Computed values

DFT (r2SCAN) predicts that O6Sc2SrZr in R32, #155 has a hole conductivity effective mass (directional harmonic mean) of 0.890 m₀.
DFT-PBE predicts that GeO8Si2Sn in P1, #1 (+2.4% biaxial strain in the (001) plane) (remark: doubtful) has a hole conductivity effective mass (directional harmonic mean) of 3.148 m₀.
mBJ gives O6PbSrZr2 in I-42m, #121 (remark: doubtful) a hole conductivity effective mass (directional harmonic mean) of 1.562 m₀.
GLLB-SC predicts that Cd3ZnTe4 in Cm (+1.5% biaxial strain in the (001) plane) has a hole conductivity effective mass (directional harmonic mean) of 0.260 m₀.